Simulation summary

Rb3Np2PuTe6 (P-31m) was studied in r2SCAN+rVV10, where its E_f equals -1.41 eV/atom. Fr2NiBr5 (I4mm) was studied in r2SCAN+U+rVV10, where its E_f equals -1.19 eV/atom.